Computed values

r2SCAN predicts that NaAmGeO₄ in Pnma, No. 62 has a magnitude of the Am spin magnetic moment with spin-orbit coupling of 5.17 μB and a total ms (with SOC) of 5.83 μB per formula unit.